1. W3HfTa (I4mm, no. 107): HSE06 (remark: doubtful: it includes the strain energy of another functional's geometry) formation energy 0.05 eV per atom
2. ordered InAs0.2Sb0.8 (I-4, no. 82): SevenNet-0 (machine-learned potential) formation energy -0.13 eV per atom